Simulation summary

With HSE06, we obtain for ZnMnO₃ (Cmcm) a magnetic moment per atom of 0.6 μ_B/atom.

Calculations on Sr₂NiO₄ (I4/mmm) (spin-paired calculation) with r2SCAN (remark: doubtful: it includes the strain energy of another functional's geometry) yield a ΔE relative to the ferromagnetic (FM) start of 38.53 meV per Ni atom.